HfVO4 (P2/c)
functional: r²SCAN+U with independent particles and r²SCAN+U's gap
electronic permittivity by independent particles: 6.02
absorption coefficient at 589 nm: 0.55 per μm
limiting solar efficiency of a film 50 nm thick: 2.7 %

Al2V4O9 (P-3c1)
functional: r²SCAN with independent particles and HSE06's gap
electronic permittivity by independent particles: 6.99
limiting solar efficiency of a film 30 nm thick: 14.59 %